Calculated properties

GGA-PBEsol gives the (010) face of baddeleyite-type ScOF (5.1-Å-thick slab) a CBM depth below vacuum of 1.2 eV.

HSE predicts that the (0001) face of RhSr$_{3}$N$_{3}$ (space group #176) (10.5-Å-thick slab) (remark: doubtful) has a CBM depth below vacuum of 2.8 eV.

r²SCAN predicts that the (100) surface of CsLiCl2 (space group P4/nmm) (12.1 Å film) has a CBM depth below vacuum of 0.8 eV.

optPBE-vdW predicts that the (010) face of Cu$_{2}$Ca$_{3}$O$_{5}$ (space group #71) (5.7-Å-thick slab) has a CBM depth below vacuum of 3.9 eV.

GGA-PBEsol predicts that the (110) face of ZnBeTe$_{2}$ (space group #122) (8.3-Å-thick slab) has a CBM depth below vacuum of 3.4 eV.

HSE predicts that the (100) face of Ca$_{3}$N$_{2}$ (space group #12) (12.1-Å-thick slab) has a CBM depth below vacuum of 1.8 eV.

HSE gives the (11-20) surface of Pb3CdS2Se2 (space group R-3m) (10.4 Å film) a CBM depth below vacuum of 3.9 eV.

r2SCAN+D3(BJ) predicts that an atomically thin sheet of Zr$_{2}$SSe$_{2}$Te (space group #8) (2-layer) (remark: doubtful) has a CBM depth below vacuum of 5.2 eV.

mBEEF predicts that a sheet of rhombohedral CrCl3 (space group R-3) (2 layers) has a CBM depth below vacuum of 5.1 eV.

r²SCAN gives the (001) face of TaBa$_{2}$Li$_{3}$N$_{4}$ (space group #15) (9.6-Å-thick slab) a CBM depth below vacuum of 0.7 eV.

GGA-PBEsol gives the (010) face of KRbSe$_{5}$ (space group #8) (8.4-Å-thick slab) a CBM depth below vacuum of 3.4 eV.

rVV10 predicts that the (100) face of PbMgSe$_{2}$ (space group #12) (4.0-Å-thick slab) has a CBM depth below vacuum of 2.9 eV.

LDA gives the (010) face of Hg$_{3}$STe$_{2}$ (space group #36) (11.5-Å-thick slab) a CBM depth below vacuum of 4.9 eV.

HSE predicts that the (11-20) face of HgSnS$_{2}$ (space group #166) (5.4-Å-thick slab) has a CBM depth below vacuum of 4.1 eV.

GGA-PBEsol predicts that the (11-20) face of GdRbO$_{2}$ (space group #166) (5.3-Å-thick slab) has a CBM depth below vacuum of 1.5 eV.

LAK predicts that the (010) surface of Ba3MgGe2 (space group Ibam) (23.0 Å film) has a CBM depth below vacuum of 1.8 eV.

GGA-PBEsol predicts that the (010) surface of MgLa2PtO6 (space group P21/c) (11.3 Å film) has a CBM depth below vacuum of 4.7 eV.

HSE06+D3 gives an atomically thin sheet of In$_{4}$Se$_{3}$S (space group #6) (number of layers: 1) (remark: doubtful) a CBM depth below vacuum of 4.2 eV.

WC predicts that the (010) face of TaBiO$_{4}$ (space group #8) (5.9-Å-thick slab) has a CBM depth below vacuum of 2.4 eV.

GGA-PBEsol predicts that the (100) face of GaNa$_{3}$I$_{4}$ (space group #139) (12.8-Å-thick slab) has a CBM depth below vacuum of 2.4 eV.

r2SCAN+D4 gives the (100) face of NaO (space group #71) (12.5-Å-thick slab) a CBM depth below vacuum of 1.1 eV.

PBEsol+D3 gives the (11-20) face of Al$_{2}$B$_{2}$P$_{3}$As (space group #156) (3.5-Å-thick slab) a CBM depth below vacuum of 4.1 eV.

r²SCAN gives a thin (100)-oriented layer of CsHSe (film thickness ~10 Å, plane indexed on the ordered lattice) a CBM depth below vacuum of 1.1 eV.

mBEEF predicts that the (11-20) face of OsRuSrO$_{6}$ (space group #149) (5.3-Å-thick slab) has a CBM depth below vacuum of 4.0 eV.

HSE predicts that a thin (010)-oriented layer of AlScO$_{3}$ (thickness ≈ 8 Å, indices referred to the ordered cell, In substituted for the outermost Sc) has a CBM depth below vacuum of 3.5 eV.

r²SCAN gives the (11-20) face of Au$_{2}$CaBaAs$_{2}$ (space group #164) (4.5-Å-thick slab) a CBM depth below vacuum of 2.9 eV.

HSE gives the (11-20) surface of GeHfO3 (space group R3m) (11.5 Å film) a CBM depth below vacuum of 2.3 eV.

r2SCAN+D3(BJ) gives an atomically thin sheet of GaInSe$_{3}$ (space group #12) (number of layers: 1) a CBM depth below vacuum of 4.8 eV.

HSE gives a sheet of Pt4S3Se5 (remark: doubtful) a CBM depth below vacuum of 4.1 eV.

GGA-PBEsol predicts that the (001) face of ZrCdF$_{6}$ (space group #225) (16.9-Å-thick slab) has a CBM depth below vacuum of 4.2 eV.

HSE predicts that the (001) face of α-Cu$_{2}$BaS$_{2}$ (10.2-Å-thick slab) has a CBM depth below vacuum of 1.7 eV.

GAM predicts that the (110) face of orthorhombic TaLaO$_{4}$ (11.4-Å-thick slab) has a CBM depth below vacuum of 2.3 eV.